compound	symmetry	case	functional	remark	result
W5Pt	Cmmm	-	PET-OMat-S (machine-learned potential)	-	lowest Γ-point phonon frequency excluding acoustic modes (imaginary reported as negative) 53.27 cm⁻¹
AsB5P3Sb	R3m	+1.8% shear deformation between [1-100] and [0001]	r2SCAN	-	lowest Γ-point phonon frequency excluding acoustic modes (imaginary reported as negative) 93.85 cm⁻¹
Cd2S2Se3Zn3	R3m	-1% (11-20) biaxial strain	PET-OMAD-S (machine-learned potential)	-	lowest Γ-point phonon frequency excluding acoustic modes (imaginary reported as negative) 28.97 cm⁻¹
MgO4Ru	Pnc2	+0.8% (001) biaxial strain	r2SCAN	-	lowest Γ-point phonon frequency excluding acoustic modes (imaginary reported as negative) 140.6 cm⁻¹
Cu3In	Pm-3m	-	PBEsol	-	lowest Γ-point phonon frequency excluding acoustic modes (imaginary reported as negative) 113.4 cm⁻¹; λ_ep 0.310; electron MFP at 300 K 15.88 nm
As4B4InN	R3m	-	r2SCAN	-	lowest Γ-point phonon frequency excluding acoustic modes (imaginary reported as negative) 66.60 cm⁻¹
MgPb2S3	P-3m1	-	HSE06	-	lowest Γ-point phonon frequency excluding acoustic modes (imaginary reported as negative) 45.94 cm⁻¹
O9Se4	R-3	-3% (0001) biaxial strain	rVV10	-	lowest Γ-point phonon frequency excluding acoustic modes (imaginary reported as negative) 70.12 cm⁻¹
Ni3Sn4	C2/m	at 20 gigapascals	PBEsol	-	lowest Γ-point phonon frequency excluding acoustic modes (imaginary reported as negative) 113.1 cm⁻¹
Ba2LaO6Ru	R-3	+1.5% (0001) biaxial strain	r2SCAN	not the ground state	lowest Γ-point phonon frequency excluding acoustic modes (imaginary reported as negative) 71.67 cm⁻¹
CoRuTa4	I422	-	HSE06	-	lowest Γ-point phonon frequency excluding acoustic modes (imaginary reported as negative) 79.14 cm⁻¹
CoZn2Zr3	P4/mmm	-	PBEsol	not the ground state; doubtful	lowest Γ-point phonon frequency excluding acoustic modes (imaginary reported as negative) 69.24 cm⁻¹
BaCaSb2Zn	Cmc2_1	-	SevenNet-0 (machine-learned potential)	-	lowest Γ-point phonon frequency excluding acoustic modes (imaginary reported as negative) 34.77 cm⁻¹
In3Al2P2Sb3	R3m	-1.5% uniaxial strain along [1-100]	PBEsol	-	lowest Γ-point phonon frequency excluding acoustic modes (imaginary reported as negative) 24.88 cm⁻¹
AuInLiY	F-43m	-	MACE-MPA-0 (machine-learned potential)	-	lowest Γ-point phonon frequency excluding acoustic modes (imaginary reported as negative) 104.6 cm⁻¹
Al4As2NP	Amm2	-	r2SCAN	-	lowest Γ-point phonon frequency excluding acoustic modes (imaginary reported as negative) 88.39 cm⁻¹
AgCu5	Cmmm	-	HISS	-	lowest Γ-point phonon frequency excluding acoustic modes (imaginary reported as negative) 109.2 cm⁻¹
AlFe3	Fm-3m	+3.6% (111) biaxial strain	PBEsol	-	lowest Γ-point phonon frequency excluding acoustic modes (imaginary reported as negative) 175.3 cm⁻¹
In2GaAlP4	P3m1	-	PET-OMAD-S (machine-learned potential)	-	lowest Γ-point phonon frequency excluding acoustic modes (imaginary reported as negative) 44.90 cm⁻¹
Cd5S4Se	R3m	-	PET-OMat-S (machine-learned potential)	-	lowest Γ-point phonon frequency excluding acoustic modes (imaginary reported as negative) 27.42 cm⁻¹
AlLaSSe	Pm	+1.6% biaxial strain parallel to (001), zero out-of-plane strain	PET-OMAD-S (machine-learned potential)	-	lowest Γ-point phonon frequency excluding acoustic modes (imaginary reported as negative) 92.72 cm⁻¹
Ag4BaCaS4	C2/m	-	PET-OMAD-S+D3(BJ) (machine-learned potential)	-	lowest Γ-point phonon frequency excluding acoustic modes (imaginary reported as negative) 48.13 cm⁻¹
Cd2MgS3	P-3m1	-1% (0001) biaxial strain	PBEsol	-	lowest Γ-point phonon frequency excluding acoustic modes (imaginary reported as negative) 79.75 cm⁻¹; directionally averaged lattice thermal conductivity κ_L at 300 K 2.429 W/m·K; lattice thermal conductivity κ_⊥ (normal to c) at 300 K 2.507 W/m·K; κ_L along the c axis at 300 K 2.272 W/m·K; mean phonon thermal conductivity κ_ph at 300 K, excluding phonon-isotope scattering 2.439 W/m·K
Ba3Ti2O7	Fmm2	-	r2SCAN	-	lowest Γ-point phonon frequency excluding acoustic modes (imaginary reported as negative) 79.03 cm⁻¹; ε_∞ (isotropic average) 4.876; n_avg (long-wavelength limit, mean over directions) 2.208